* monoclinic HfO2, In atom occupying a Hf lattice site adjacent to interstitial Cu (In_{Hf}–Cu_{i}), lowest-energy configuration for each charge state: r²SCAN (remark: not checked against measurements) relaxation volume of the defect with charge +1, electron chemical potential at the VBM 9.2 Å3, relaxation volume at charge +1, Fermi level at the bottom of the conduction band 10.1 Å3